Simulation summary

r2SCAN+D3(BJ) predicts that MgSnO2 (I4mm, No. 107) has a mean atomic volume of 17 Å³ per atom.
EAM (force field) gives Co2NiCu (P-6m2, No. 187) a mean atomic volume of 11 Å³ per atom.